When NaNF6 (Fm-3m) is calculated with AM05, the cell volume per atom is 14 Å³ per atom.

When As3Sb (Pm) is calculated with PBEsol, the cell volume per atom is 23 Å³ per atom.

When HfSiC2 (P3m1) is calculated with PBEsol, the cell volume per atom is 13 Å³ per atom.

We ran PBEsol on CdZnSSe (P3m1) (at 6 GPa) and found that its cell volume per atom is 22 Å³ per atom.